SrRu<sub>2</sub>As<sub>2</sub> [I4/mmm], (100) surface, 6.2 Å film | r2SCAN meta-GGA | γ<sub>surf</sub>: 1.5 J/m²